GaInO4Zn [P2/m], N-H pair (N_O–H_i), cations ordered, O site, first shell of 2 Ga + 2 Zn with mean distance 2.03 Å, m_tot = 1 μB at q = +3 and 0 μB at q = +2, metastable (not lowest-energy) state at q = +2 | r2SCAN + one-dimensional multiphonon theory with HSE06 coupling (remark: one charge is never the lowest (negative U); the pair isn't bound at some charges; one charge would lose its carrier to a band; from an extrapolated curve; other routes probably dominate; depends on where the coupling is taken; such values missed their lab check badly, and real capture can be far faster) | direct multiphonon capture cross-section at 300 K (electron capture at charge +3) 1.6e-15 cm²
Si, In-C pair (In_Si–C_i), M_tot = 1 μ_B at q = 0, M_tot = 0 μ_B at q = -1 | HSE06 + one-dimensional multiphonon theory (remark: other routes probably dominate; such values missed their lab check badly, and real capture can be far faster) | direct multiphonon capture cross-section at 300 K (electron capture at charge 0) 1.9e-18 cm² | direct multiphonon capture cross-section at 150 K (electron capture at charge 0) 2.2e-19 cm² | direct multiphonon capture cross-section at 450 K (electron capture at charge 0) 9.7e-18 cm² | direct multiphonon capture coefficient at 300 K (electron capture at charge 0) 3.9e-11 cm³/s | activation energy of the capture cross-section near 300 K (electron capture at charge 0) 0.10 eV